monoclinic Al<sub>2</sub>InBP<sub>4</sub> [#8] / DFT-r2SCAN / formation energy -0.34 eV per atom